formula & symmetry & system & method & remark & result \\
\hline
α-alumina & R-3c & Os atom occupying an Al lattice site (Os$_{Al}$), charge +3, spin 1, about C1 symmetry, nucleus: O with 1 Os at 1.83 Å and 3 Al at 1.93 to 2.17 Å, 1.83 Å from the atom with the most spin & DD-PBE0 on HSE06 geometries & - & isotropic hyperfine interaction with the oxygen-17 nucleus -2.81 MHz; ¹⁷O dipolar hyperfine coupling T (A∥ = a$_{iso}$ + 2T) -9.28 MHz; spin density integrated over the atom's Voronoi cell 0.085 electrons \\
monoclinic zirconia & P2$_{1}$/c & Tc atom occupying a Zr lattice site (Tc$_{Zr}$), charge +1, spin 1, about C1 symmetry, nucleus: O with 1 Tc at 1.92 Å and 2 Zr at 2.16 to 2.23 Å, 1.92 Å from the atom with the most spin & r2SCAN on HSE06 geometries & in a test radical the isotropic part was over 25% off the all-electron value & isotropic hyperfine interaction with the oxygen-17 nucleus -7.61 MHz; ¹⁷O dipolar hyperfine coupling T (A∥ = a$_{iso}$ + 2T) -5.25 MHz \\
monoclinic hafnium oxide & P2$_{1}$/c & pair made of a La atom occupying a Hf lattice site and a Zr atom occupying a Hf lattice site (La$_{Hf}$–Zr$_{Hf}$), charge +2, spin 3/2, about C1 symmetry, nucleus: O with 3 Hf at 2.13 to 2.28 Å and 1 O at 2.37 Å, with the most spin & DD-PBE0 on HSE06 geometries & - & isotropic hyperfine interaction with the oxygen-17 nucleus -14.1 MHz; ¹⁷O dipolar hyperfine coupling T (A∥ = a$_{iso}$ + 2T) -39.5 MHz; oxygen-17 quadrupole coupling constant (QCC) -13.8 MHz; spin density integrated over the atom's Voronoi cell 0.790 electrons \\
β-gallium oxide & - & pair made of a Fe atom occupying a Ga lattice site and a Zn atom occupying a Ga lattice site (Fe$_{Ga}$–Zn$_{Ga}$), charge 0, spin 2, on the Ga site with 4 O at a mean 1.84 Å and the Ga site with 6 O at a mean 2.00 Å, about C1 symmetry, nucleus: O with 3 Ga at 1.86 to 2.06 Å and 1 Fe at 2.13 Å, 2.13 Å from the atom with the most spin & PBEsol on HSE06 geometries & - & isotropic hyperfine interaction with the oxygen-17 nucleus -11.6 MHz; ¹⁷O dipolar hyperfine coupling T (A∥ = a$_{iso}$ + 2T) -3.21 MHz; oxygen-17 quadrupole coupling constant (QCC) -2.20 MHz; spin density integrated over the atom's Voronoi cell 0.076 electrons \\